Simulation summary

formula & system & method & remark & stable charge with the Fermi level at the VBM of Si0.75Ge0.25 [e] & stable charge with the Fermi level at the CBM of Si0.75Ge0.25 [e] \\
\hline
a Ge dangling bond (backed by two Si and one Ge) near the interface of SiO2 on relaxed Si0.75Ge0.25(001) & 1.4 Å into the Si0.75Ge0.25 from interface 1 & HISS & one site in one model; shallow levels aren't counted & 1 & -1 \\
Si dangling bond (backed by two Si and one Ge) with N in place of the Si near the interface of HfO2/SiO2 on Si0.75Ge0.25(001) strained to Si & interface 1 (upper (001) face of Si$_{0.75}$Ge$_{0.25}$ under SiO$_2$), 0.5 Å into Si$_{0.75}$Ge$_{0.25}$ & TASK & one site in one model; shallow levels aren't counted & 0.00 & -1 \\